DFT results

NiCr2Ti3(PO4)6 in P1; r2SCAN+U; magnetization M: 0.28 μB/atom
potassium manganese vanadium telluride KMnVTe3 in P21/m, No. 11; r2SCAN+rVV10; magnetization M: 0.00 μB/atom
FeCo5Ni2 in I4/mmm; r2SCAN meta-GGA; magnetization M: 1.68 μB/atom
lanthanum manganese scandium sulfide La2MnScS5 in Cmc21, No. 36; r2SCAN meta-GGA; magnetization M: 0.00 μB/atom